[r2SCAN+rVV10] Sb3Te in Cmcm, orthorhombic: plasma frequency = 7.01 eV, rms Fermi velocity = 11.1 ×10⁵ m/s, resistivity times mean free path = 12.3 ×10⁻¹⁶ Ω m², lowest plasma frequency = 5.93 eV, highest plasma frequency = 8.73 eV, resistivity times mean free path along best axis = 9.13 ×10⁻¹⁶ Ω m²
[HSE] Ca2CdN2 in I4/mmm, tetragonal: calculated band gap = 0.87 eV
[r2SCAN+U] YBiCr2O8 in F222, orthorhombic: sizes of spin moments (with spin-orbit coupling, Cr) = 0.82 μB, net spin moment (with spin-orbit coupling) = 1.99 μB per formula unit
[r²SCAN] Ba4Cu in I4/m, tetragonal: states at the Fermi level per eV per atom of its element (Ba 5d) = 0.90, states at the Fermi level per eV per atom of its element (Cu 3d) = 0.058
[r²SCAN] Y2ZrAl in Imm2, orthorhombic: states at the Fermi level per eV per atom of its element (Y 4d) = 0.58, states at the Fermi level per eV per atom of its element (Zr 4d) = 1.05, states at the Fermi level per eV per atom of its element (Al 3p) = 0.33
[r²SCAN] MgSc8S4 in I4/m, tetragonal: reflectance (450 nm) = 41 %, reflectance (550 nm) = 45 %, reflectance (633 nm) = 44 %, reflectance (650 nm) = 44 %
[r2SCAN+rVV10] InSn4Te5 in Immm, orthorhombic: elastic constant (C11) = 74.2 GPa, elastic constant (C12) = 11.5 GPa, elastic constant (C13) = 48.3 GPa, elastic constant (C22) = 125 GPa, elastic constant (C23) = 11.0 GPa, elastic constant (C33) = 75.3 GPa
[r²SCAN] Zr5AgSn3 in P63/mcm: states at the Fermi level = 0.69 per eV per atom
[r²SCAN] Zr3RhC in Cmcm, orthorhombic: interband ε2 (3 eV) = 12, interband ε2 (5 eV) = 9.9
[r²SCAN] Sr3WO5Cl2 in Cmcm: mean electron effective mass = 2.80 m_e
[r²SCAN] CaMgPt2Ga in I-4m2, tetragonal: unscreened plasma energy of free electrons = 5.53 eV, least unscreened plasma energy over polarisations = 5.28 eV, lowest plasmon = 11.10 eV, plasmonic quality −ε1/ε2 at 633 nm = 0.44, sunlight absorbed by an opaque piece = 37 %, daylight through a 10 nm film = 37 %
[r2SCAN+rVV10] Rb2CaEuSb2 in P-4m2, tetragonal: electron density of states mass = 1.3 m_e, effective density of conduction states at 300 K = 3.8e+19 per cm³, distance to the next conduction band of its spin = 0.00 eV, distance to the next valence band of its spin = 0.00 eV
[r2SCAN+rVV10] Na3Bi2USe6 in C2/m, monoclinic: electrons per atom (filled shells, Bi 6s) = 2.0, band centre from the valence band top (filled shells, Bi 6s) = -11.51 eV, electrons per atom (filled shells, Bi 6p) = 2.2, electrons per atom (filled shells, U 6d) = 1.9, electrons per atom (filled shells, U 5f) = 3.2, band centre from the valence band top (filled shells, U 5f) = -0.19 eV
[r²SCAN] LiBaInF6 in P-31c: distance to the next valence band = 0.00 eV
[r2SCAN+rVV10] CsNbSBr4 in C2: elastic constant (C46) = -0.5 GPa
[r2SCAN+rVV10] C20H18CdN8O10 in P-1: electron mass (along a) = 1.5 m_e, electron mass (along b) = 3.5 m_e